Simulation summary

At the PBEsol level, a neutral missing Rh atom in RhNiCu2Al4 (#38) (32-atom cell, from the pure elements) shows a ΔEf of 2.05 eV.
According to Stillinger-Weber (force field), CdHg3ZnTe5 (#44) has a lowest zone-centre optic mode frequency (negative when imaginary) of 30.73 cm^-1.
At the HSE06 level, Ni4Au2CuAgPb8 (C2/m) (remark: doubtful: it includes the strain energy of another functional's geometry) shows a ΔE_mix vs. P2/m Ni2AuAgPb4 and P2/m Ni2AuCuPb4 of 3.108 meV per atom.
According to HSE06, the (10-11) facet of Ti4Mo3 (#166) (11.3 Å film) has a workfunction of 3.13 eV.
At the HSE12s level, the (001) surface of Co2Ag2Cu (C2/m) (5.5 Å film) shows a calculated Eg of 0.00 eV.
According to r2SCAN, Ga substituting for Zn in MgNi4Zn (F-43m) (1 in 4) has a lattice parameter a of 6.649 Å, an average distance from the dopant site to its 16 nearest neighbors of 2.785 Å and an atomic volume change ΔΩ/Ω0 of 0.178 %.
At the r2SCAN+D3(BJ)-ATM level, Ta7Mo (Pmmm) shows a N(E) within ~0.4 eV of EF of 1.101 states/eV per atom.
At the PBEsol level, a neutral missing Yb atom in YbNiC2 (#38) (32-atom cell) shows a mean outward relaxation of the nearest neighbours around the defect of 0.013 Å and a largest displacement of a host atom of 0.053 Å.